First-principles data

Compound	Symmetry	Method	Net magnetic moment [μB/atom]	expt.
PtNi$_3$	No. 12	r2SCAN	0.62	Ni0.75Pt0.25 (alloy): saturation moment per atom = 0.44 μB